Computed values

Calculations on PbO<sub>2</sub> (space group Pnma) with vdW-DF3-opt1 (remark: doubtful: the average over energy may be far from the value at the Fermi level itself, and can even change the other way) yield a DOS within ~0.4 eV of E<sub>F</sub> of 0.578 states/eV per atom.
With TM, we obtain for the (010) surface of CdHg4SeTe4 (space group Imm2) (4.6 Å film) (remark: doubtful: it includes the strain energy of another functional's geometry) a surface energy σ of 0.18 J m-2.
With MACE-MPA-0 (machine-learned potential), we obtain for Ta<sub>5</sub>Nb<sub>3</sub>C<sub>4</sub> (space group Cm) a ΔE<sub>f</sub> of -0.60 eV per atom.
With HSE06+D3, we obtain for a two-dimensional crystal of Hf<sub>4</sub>ZrSe<sub>10</sub> (space group C2/m) (1 layer) a calculated lowest direct band-gap energy E<sub>dir</sub> of 1.974 eV.
Calculations on Ta-site Mn in TaNb<sub>2</sub>MoC<sub>2</sub> (space group P3m1) (1 in 4) with r2SCAN yield a lattice constant a of 3.097 Å, a unit-cell parameter c of 9.714 Å, an average distance from the dopant site to its 3 nearest neighbors of 2.129 Å and a ΔV<sub>atom</sub>/V<sub>atom</sub> of -1.217 %.
With r2SCAN+SOC, we obtain for N-site B (site 2 of 2) in Ta<sub>2</sub>N (space group P-31m) (1 in 9) a DOS within ~0.4 eV of E<sub>F</sub> of 0.297 states/eV per atom.
Calculations on Pb substituting for V in VCo3 (space group Pm-3m) (1 in 8) with PBEsol yield a substitution energy of 3.09 eV.
Calculations on HfSe<sub>2</sub> (space group C2/m) with AK13 (remark: doubtful) yield an effective mass of electrons of 0.55 m0.
With PBEsol, we obtain for monoclinic CoGeO<sub>3</sub> a calculated band gap of 0.00 eV.
With PBEsol, we obtain for the neutral Ru vacancy (next to 12 Ru) in Ru<sub>3</sub>Co (space group P-6m2) (36-atom cell) a DOS within ~0.4 eV of E<sub>F</sub> of 1.008 states/eV per atom, a near-E<sub>F</sub> spin polarization of -3.57 % and a highest spin moment of any atom of 1.278 μ_B.
With r2SCAN, we obtain for HfTaNb (space group P3m1) a DOS within ~0.4 eV of E<sub>F</sub> of 1.204 states/eV per atom.
Calculations on the (11-20) surface plane of Ti<sub>4</sub>AlC<sub>2</sub>S (space group P-6m2) (7.8 Å film) with r2SCAN yield a work function of 3.40 eV.
Calculations on NbNi (space group P4/nmm) with r2SCAN+rVV10 yield a DOS within ~0.4 eV of E<sub>F</sub> of 0.655 states/eV per atom.
Calculations on the (001) surface plane of Hf<sub>2</sub>Ir (space group I4/mmm) (5.2 Å film) with HSE06 yield a DOS within ~0.2 eV of E<sub>F</sub> of 0.587 states/eV per atom.
With LDA, we obtain for the (110) surface plane of Ba<sub>3</sub>O (space group Cmme) (12.0 Å film) (remark: doubtful: it includes the strain energy of another functional's geometry) a surface energy σ of 0.35 J m-2.
Calculations on a neutral Se vacancy (next to 1 Cr, 2 Ti and 1 V) in CrTiVSe4 (space group P1) (35-atom cell) with r2SCAN yield a DOS within ~0.4 eV of E<sub>F</sub> of 0.429 states/eV per atom, a near-E<sub>F</sub> spin polarization of 73.82 %, a total spin moment m<sub>s</sub> of the cell of 36.99 μ_B and a highest spin moment of any atom of 3.551 μ_B.